Computed values

According to PW91, Mg<sub>4</sub>As<sub>2</sub>S in No. 156 (P3m1 order with 50% unlike pairs) has an energy per atom referenced to the P-6m2-ordered phase with 100% unlike pairs of 70.60 meV per atom.